Relaxed structures from a DFT study of CHOH adsorbed on Ru(10-15) precovered with 1.8 (Cp) per nm²

They can include metastable forms and reference structures, such as a clean host or a free molecule. Learned potentials proposed many of the starting structures, and made any amorphous part.

A slab (C16H17ORu100), relaxed in rev-vdW-DF2 with the first 50 atoms held:
134
Lattice="14.2115 0 0 -6.4626 11.9131 0 0 0 22.5" pbc="T T F"
Ru 7.378 0.919 6
Ru 6.086 3.301 6
Ru 4.793 5.684 6
Ru 3.501 8.067 6
Ru 2.208 10.449 6
Ru 0.273 0.148 6.134
Ru -1.02 2.53 6.134
Ru -2.312 4.913 6.134
Ru -3.605 7.296 6.134
Ru -4.897 9.678 6.134
Ru 4.793 1.058 6.804
Ru 3.501 3.441 6.804
Ru 2.208 5.824 6.804
Ru 0.916 8.206 6.804
Ru -0.377 10.589 6.804
Ru 11.899 0.287 6.937
Ru 10.607 2.67 6.937
Ru 9.314 5.053 6.937
Ru 8.022 7.435 6.937
Ru 6.729 9.818 6.937
Ru 2.208 1.198 7.607
Ru 0.916 3.581 7.607
Ru -0.377 5.963 7.607
Ru -1.669 8.346 7.607
Ru -2.962 10.729 7.607
Ru 9.314 0.427 7.741
Ru 8.022 2.81 7.741
Ru 6.729 5.192 7.741
Ru 5.437 7.575 7.741
Ru 4.144 9.957 7.741
Ru -0.377 1.338 8.411
Ru -1.669 3.72 8.411
Ru -2.962 6.103 8.411
Ru -4.254 8.485 8.411
Ru -5.547 10.868 8.411
Ru 6.729 0.567 8.544
Ru 5.437 2.949 8.544
Ru 4.144 5.332 8.544
Ru 2.852 7.714 8.544
Ru 1.559 10.097 8.544
Ru 11.25 1.477 9.214
Ru 9.957 3.86 9.214
Ru 8.665 6.242 9.214
Ru 7.372 8.625 9.214
Ru 6.08 11.008 9.214
Ru 4.144 0.706 9.348
Ru 2.852 3.089 9.348
Ru 1.559 5.471 9.348
Ru 0.267 7.854 9.348
Ru -1.026 10.237 9.348
Ru 8.669 1.62 10.008
Ru 7.372 4 10.017
Ru 6.083 6.386 10.006
Ru 4.795 8.773 10.009
Ru 3.512 11.151 10.02
Ru 1.567 0.849 10.126
Ru 0.276 3.231 10.115
Ru -1.015 5.617 10.131
Ru -2.304 7.994 10.135
Ru -3.605 10.382 10.112
Ru 6.088 1.754 10.778
Ru 4.788 4.144 10.783
Ru 3.495 6.53 10.789
Ru 2.206 8.92 10.792
Ru 0.917 11.28 10.792
Ru 11.893 3.371 10.928
Ru 10.588 5.747 10.949
Ru 9.308 8.132 10.93
Ru 13.17 0.987 10.953
Ru 8.012 10.502 10.953
Ru 3.452 1.875 11.604
Ru 2.187 4.264 11.635
Ru -0.393 9.046 11.624
Ru -1.694 11.414 11.637
Ru 10.573 1.111 11.731
Ru 9.288 3.505 11.699
Ru 8.004 5.876 11.699
Ru 0.89 6.657 11.653
Ru 6.699 8.261 11.724
Ru 5.414 10.647 11.736
Ru 0.898 2.001 12.325
Ru -0.377 4.412 12.316
Ru -1.705 6.789 12.336
Ru -2.967 9.192 12.312
Ru -4.299 11.575 12.328
Ru 8 1.203 12.468
Ru 5.38 6.039 12.456
Ru 4.094 8.398 12.481
Ru 2.838 10.79 12.468
Ru 6.713 3.649 12.552
Ru 11.325 4.55 13.129
Ru 9.981 7.02 13.135
Ru 7.427 11.74 13.084
Ru 5.442 1.397 13.236
Ru 12.601 2.212 13.154
Ru 4.129 3.794 13.245
Ru 2.89 6.215 13.217
Ru 8.724 9.358 13.155
Ru 1.642 8.496 13.296
Ru 0.279 11.004 13.289
H -1.009 8.716 14.475
C 7.193 3.111 14.741
C 6.504 4.362 14.741
C 0.679 9.596 14.727
H 8.274 3.007 14.837
H 6.994 5.33 14.836
H 6.914 7.827 15.045
C 7.973 8.082 15.045
H 10.358 1.626 15.129
C 6.243 2.048 15.117
C 11.158 2.364 15.095
C -0.964 3.313 15.136
C 10.957 3.811 15.134
C 5.1 4.129 15.122
C -1.941 4.414 15.135
C 9.065 7.108 15.104
C -3.918 7.864 15.171
C -4.289 9.287 15.182
C 12.544 2.073 15.304
C 4.948 2.692 15.28
H 0.103 3.451 15.307
O -0.478 9.024 15.254
C 8.497 9.39 15.3
H -3.585 10.094 15.382
H 10.047 4.272 15.519
H -1.691 5.409 15.502
H 8.928 6.09 15.472
H -2.974 7.51 15.587
H 1.322 9.924 15.565
H 7.931 10.258 15.639
H 12.96 1.13 15.658
H 6.553 1.176 15.698
H 4.53 4.86 15.7
H 4.108 2.227 15.795

A slab (C16H17ORu100), relaxed in rev-vdW-DF2 with the first 50 atoms held:
134
Lattice="14.2115 0 0 -6.4626 11.9131 0 0 0 22.5" pbc="T T F"
Ru 7.378 0.919 6
Ru 6.086 3.301 6
Ru 4.793 5.684 6
Ru 3.501 8.067 6
Ru 2.208 10.449 6
Ru 0.273 0.148 6.134
Ru -1.02 2.53 6.134
Ru -2.312 4.913 6.134
Ru -3.605 7.296 6.134
Ru -4.897 9.678 6.134
Ru 4.793 1.058 6.804
Ru 3.501 3.441 6.804
Ru 2.208 5.824 6.804
Ru 0.916 8.206 6.804
Ru -0.377 10.589 6.804
Ru 11.899 0.287 6.937
Ru 10.607 2.67 6.937
Ru 9.314 5.053 6.937
Ru 8.022 7.435 6.937
Ru 6.729 9.818 6.937
Ru 2.208 1.198 7.607
Ru 0.916 3.581 7.607
Ru -0.377 5.963 7.607
Ru -1.669 8.346 7.607
Ru -2.962 10.729 7.607
Ru 9.314 0.427 7.741
Ru 8.022 2.81 7.741
Ru 6.729 5.192 7.741
Ru 5.437 7.575 7.741
Ru 4.144 9.957 7.741
Ru -0.377 1.338 8.411
Ru -1.669 3.72 8.411
Ru -2.962 6.103 8.411
Ru -4.254 8.485 8.411
Ru -5.547 10.868 8.411
Ru 6.729 0.567 8.544
Ru 5.437 2.949 8.544
Ru 4.144 5.332 8.544
Ru 2.852 7.714 8.544
Ru 1.559 10.097 8.544
Ru 11.25 1.477 9.214
Ru 9.957 3.86 9.214
Ru 8.665 6.242 9.214
Ru 7.372 8.625 9.214
Ru 6.08 11.008 9.214
Ru 4.144 0.706 9.348
Ru 2.852 3.089 9.348
Ru 1.559 5.471 9.348
Ru 0.267 7.854 9.348
Ru -1.026 10.237 9.348
Ru 8.671 1.619 10.001
Ru 7.378 4.006 10.009
Ru 6.085 6.383 10.025
Ru 4.79 8.766 10.008
Ru 3.504 11.155 10.015
Ru 1.563 0.848 10.131
Ru 0.273 3.229 10.131
Ru -1.022 5.615 10.11
Ru -2.301 7.997 10.131
Ru -3.604 10.39 10.118
Ru 6.086 1.754 10.787
Ru 4.79 4.137 10.785
Ru 3.492 6.53 10.78
Ru 2.201 8.919 10.791
Ru 0.919 11.281 10.793
Ru 13.165 0.982 10.933
Ru 11.89 3.37 10.932
Ru 9.295 8.12 10.92
Ru 8.004 10.501 10.908
Ru 10.593 5.736 10.951
Ru 3.472 1.877 11.641
Ru 2.157 4.251 11.608
Ru 0.88 6.654 11.642
Ru -0.389 9.038 11.623
Ru 10.575 1.106 11.719
Ru 9.281 3.495 11.716
Ru 8.012 5.88 11.725
Ru 6.696 8.272 11.733
Ru 5.401 10.637 11.744
Ru -1.686 11.425 11.655
Ru 0.866 2.039 12.322
Ru -0.39 4.424 12.313
Ru -1.718 6.802 12.331
Ru -2.971 9.147 12.305
Ru -4.304 11.546 12.434
Ru 7.982 1.236 12.48
Ru 6.708 3.608 12.453
Ru 4.078 8.431 12.472
Ru 2.837 10.792 12.467
Ru 5.423 6.023 12.554
Ru 12.573 2.249 13.13
Ru 10.008 6.987 13.075
Ru 8.661 9.29 13.101
Ru 7.342 11.688 13.1
Ru 5.506 1.421 13.218
Ru 4.148 3.767 13.246
Ru 11.301 4.597 13.157
Ru 2.845 6.173 13.238
Ru 1.616 8.521 13.289
Ru 0.268 11.039 13.296
H -0.996 8.661 14.517
C 1.877 0.252 14.693
C 5.931 5.491 14.742
C 0.663 9.628 14.729
C -3.863 10.939 14.686
H 2.344 1.234 14.792
H 7.015 5.41 14.837
C 5.221 6.729 14.752
H 5.698 7.705 14.845
H -2.779 10.863 14.781
H 9.573 2.74 15.019
C -4.789 9.846 15.024
C -5.992 11.887 15.03
C 11.772 2.259 15.138
C 10.597 3.11 15.06
C 4.999 4.409 15.111
C 3.819 6.469 15.124
C -1.295 3.139 15.169
C -1.803 4.519 15.191
C 8.107 10.441 15.173
C 10.976 4.472 15.287
C 3.693 5.027 15.278
O -0.454 9 15.275
H -1.188 5.385 15.432
H 11.731 1.219 15.466
H -0.296 2.884 15.523
H -0.127 0.665 15.629
H 10.316 5.271 15.626
H -4.462 8.96 15.573
H 1.298 9.994 15.557
H 5.327 3.538 15.684
H 3.237 7.183 15.712
H 7.268 9.951 15.664
H 2.863 4.553 15.803

A slab (C16H17ORu100), relaxed in rev-vdW-DF2 with the first 50 atoms held:
134
Lattice="14.2115 0 0 -6.4626 11.9131 0 0 0 22.5" pbc="T T F"
Ru 7.378 0.919 6
Ru 6.086 3.301 6
Ru 4.793 5.684 6
Ru 3.501 8.067 6
Ru 2.208 10.449 6
Ru 0.273 0.148 6.134
Ru -1.02 2.53 6.134
Ru -2.312 4.913 6.134
Ru -3.605 7.296 6.134
Ru -4.897 9.678 6.134
Ru 4.793 1.058 6.804
Ru 3.501 3.441 6.804
Ru 2.208 5.824 6.804
Ru 0.916 8.206 6.804
Ru -0.377 10.589 6.804
Ru 11.899 0.287 6.937
Ru 10.607 2.67 6.937
Ru 9.314 5.053 6.937
Ru 8.022 7.435 6.937
Ru 6.729 9.818 6.937
Ru 2.208 1.198 7.607
Ru 0.916 3.581 7.607
Ru -0.377 5.963 7.607
Ru -1.669 8.346 7.607
Ru -2.962 10.729 7.607
Ru 9.314 0.427 7.741
Ru 8.022 2.81 7.741
Ru 6.729 5.192 7.741
Ru 5.437 7.575 7.741
Ru 4.144 9.957 7.741
Ru -0.377 1.338 8.411
Ru -1.669 3.72 8.411
Ru -2.962 6.103 8.411
Ru -4.254 8.485 8.411
Ru -5.547 10.868 8.411
Ru 6.729 0.567 8.544
Ru 5.437 2.949 8.544
Ru 4.144 5.332 8.544
Ru 2.852 7.714 8.544
Ru 1.559 10.097 8.544
Ru 11.25 1.477 9.214
Ru 9.957 3.86 9.214
Ru 8.665 6.242 9.214
Ru 7.372 8.625 9.214
Ru 6.08 11.008 9.214
Ru 4.144 0.706 9.348
Ru 2.852 3.089 9.348
Ru 1.559 5.471 9.348
Ru 0.267 7.854 9.348
Ru -1.026 10.237 9.348
Ru 8.672 1.622 10.008
Ru 7.374 4 10.019
Ru 6.084 6.385 10.005
Ru 4.793 8.773 10.007
Ru 3.51 11.15 10.016
Ru 1.571 0.846 10.127
Ru 0.273 3.237 10.116
Ru -1.014 5.615 10.124
Ru -2.305 8.004 10.135
Ru -3.607 10.382 10.111
Ru 6.088 1.754 10.779
Ru 4.786 4.142 10.784
Ru 3.495 6.529 10.789
Ru 2.203 8.915 10.794
Ru 0.917 11.28 10.792
Ru 13.168 0.972 10.927
Ru 11.893 3.365 10.919
Ru 10.583 5.753 10.937
Ru 9.308 8.131 10.931
Ru 8.012 10.501 10.949
Ru 3.45 1.875 11.608
Ru 2.183 4.268 11.641
Ru -0.391 9.05 11.623
Ru -1.697 11.416 11.64
Ru 10.565 1.115 11.739
Ru 9.296 3.494 11.715
Ru 8.004 5.88 11.701
Ru 0.893 6.658 11.656
Ru 6.694 8.262 11.72
Ru 5.412 10.644 11.736
Ru 0.889 1.984 12.314
Ru -1.72 6.814 12.325
Ru -2.966 9.19 12.313
Ru -4.305 11.571 12.331
Ru -0.397 4.389 12.38
Ru 8.004 1.205 12.466
Ru 5.384 6.037 12.455
Ru 4.097 8.399 12.48
Ru 2.839 10.79 12.468
Ru 6.717 3.647 12.551
Ru 12.568 2.195 13.117
Ru 11.304 4.583 13.116
Ru 9.982 7.026 13.138
Ru 7.412 11.736 13.079
Ru 5.442 1.4 13.238
Ru 4.13 3.797 13.245
Ru 2.897 6.222 13.218
Ru 8.716 9.359 13.152
Ru 1.644 8.496 13.297
Ru 0.275 11.005 13.289
H -1.033 8.737 14.445
C -0.368 4.319 14.619
C 7.207 3.108 14.743
C 6.518 4.359 14.74
C 0.664 9.592 14.722
H 8.29 3.004 14.836
H 7.01 5.325 14.837
H 0.602 4.77 14.859
C -1.618 5.049 14.9
C -0.649 2.906 14.959
H 6.893 7.716 14.995
C 7.939 8.016 15.027
C 6.254 2.047 15.117
C 5.112 4.129 15.118
C 9.073 7.096 15.109
H -1.617 6.108 15.155
C -3.951 7.913 15.181
O -0.495 9.008 15.234
C -4.388 9.318 15.195
H 0.13 2.212 15.278
C 4.959 2.691 15.278
C 12.174 2.78 15.286
C 11.571 4.111 15.269
C 8.391 9.349 15.286
H -3.727 10.152 15.423
H 8.983 6.071 15.475
H -2.997 7.607 15.61
H 1.302 9.909 15.568
H 7.772 10.186 15.609
H 6.561 1.172 15.695
H 4.546 4.859 15.701
H 11.712 1.917 15.765
H 4.119 2.229 15.797
H 10.648 4.356 15.797

A slab (C16H17ORu100), relaxed in rev-vdW-DF2 with the first 50 atoms held:
134
Lattice="14.2115 0 0 -6.4626 11.9131 0 0 0 22.5" pbc="T T F"
Ru 7.378 0.919 6
Ru 6.086 3.301 6
Ru 4.793 5.684 6
Ru 3.501 8.067 6
Ru 2.208 10.449 6
Ru 0.273 0.148 6.134
Ru -1.02 2.53 6.134
Ru -2.312 4.913 6.134
Ru -3.605 7.296 6.134
Ru -4.897 9.678 6.134
Ru 4.793 1.058 6.804
Ru 3.501 3.441 6.804
Ru 2.208 5.824 6.804
Ru 0.916 8.206 6.804
Ru -0.377 10.589 6.804
Ru 11.899 0.287 6.937
Ru 10.607 2.67 6.937
Ru 9.314 5.053 6.937
Ru 8.022 7.435 6.937
Ru 6.729 9.818 6.937
Ru 2.208 1.198 7.607
Ru 0.916 3.581 7.607
Ru -0.377 5.963 7.607
Ru -1.669 8.346 7.607
Ru -2.962 10.729 7.607
Ru 9.314 0.427 7.741
Ru 8.022 2.81 7.741
Ru 6.729 5.192 7.741
Ru 5.437 7.575 7.741
Ru 4.144 9.957 7.741
Ru -0.377 1.338 8.411
Ru -1.669 3.72 8.411
Ru -2.962 6.103 8.411
Ru -4.254 8.485 8.411
Ru -5.547 10.868 8.411
Ru 6.729 0.567 8.544
Ru 5.437 2.949 8.544
Ru 4.144 5.332 8.544
Ru 2.852 7.714 8.544
Ru 1.559 10.097 8.544
Ru 11.25 1.477 9.214
Ru 9.957 3.86 9.214
Ru 8.665 6.242 9.214
Ru 7.372 8.625 9.214
Ru 6.08 11.008 9.214
Ru 4.144 0.706 9.348
Ru 2.852 3.089 9.348
Ru 1.559 5.471 9.348
Ru 0.267 7.854 9.348
Ru -1.026 10.237 9.348
Ru 8.667 1.62 10.008
Ru 7.373 4 10.02
Ru 6.083 6.385 10.005
Ru 4.794 8.773 10.006
Ru 3.511 11.151 10.018
Ru 1.567 0.848 10.127
Ru 0.269 3.238 10.119
Ru -1.016 5.615 10.13
Ru -2.305 8 10.136
Ru -3.608 10.383 10.111
Ru 6.088 1.754 10.779
Ru 4.786 4.142 10.786
Ru 3.494 6.529 10.788
Ru 2.202 8.917 10.794
Ru 0.917 11.281 10.792
Ru 13.168 0.972 10.924
Ru 11.881 3.353 10.907
Ru 10.582 5.753 10.931
Ru 9.306 8.13 10.933
Ru 8.01 10.5 10.952
Ru 3.446 1.876 11.607
Ru 2.176 4.273 11.639
Ru -0.395 9.044 11.623
Ru -1.699 11.415 11.641
Ru 10.563 1.112 11.749
Ru 9.296 3.495 11.728
Ru 8.001 5.882 11.703
Ru 0.898 6.653 11.655
Ru 6.694 8.263 11.719
Ru 5.411 10.642 11.74
Ru 0.893 1.994 12.308
Ru -1.71 6.814 12.32
Ru -2.969 9.193 12.312
Ru -4.306 11.571 12.331
Ru -0.423 4.391 12.43
Ru 8 1.205 12.47
Ru 5.386 6.038 12.454
Ru 4.098 8.4 12.478
Ru 2.837 10.791 12.469
Ru 6.714 3.645 12.554
Ru 12.539 2.155 13.106
Ru 11.21 4.547 13.092
Ru 9.995 7.022 13.135
Ru 7.412 11.745 13.076
Ru 5.432 1.399 13.236
Ru 4.127 3.804 13.245
Ru 2.901 6.225 13.219
Ru 8.719 9.358 13.156
Ru 1.644 8.495 13.295
Ru 0.271 11.003 13.289
H -1.037 8.743 14.443
C -0.017 3.91 14.674
C 6.538 4.344 14.74
C -0.813 5.089 14.709
C 0.664 9.591 14.722
H 8.272 2.943 14.846
C 7.193 3.075 14.752
H 1.07 3.903 14.77
H 7.056 5.296 14.841
H -0.408 6.098 14.807
C -0.876 2.759 15.011
H 6.939 7.678 15.022
C 7.982 7.991 15.045
C 6.213 2.04 15.125
C 5.124 4.15 15.113
C -2.194 4.725 15.052
C 9.126 7.085 15.119
C 11.992 3.273 15.18
C -3.907 7.918 15.172
O -0.491 8.995 15.233
C -4.361 9.316 15.189
C 4.933 2.718 15.278
C 8.419 9.33 15.293
H -3.707 10.159 15.412
H -0.494 1.885 15.543
H 9.052 6.06 15.489
H -2.936 7.625 15.573
H 1.301 9.907 15.568
H 7.792 10.159 15.623
H 6.495 1.162 15.711
H 11.185 2.726 15.665
H 4.573 4.898 15.688
H -2.832 5.377 15.652
H 4.081 2.278 15.796
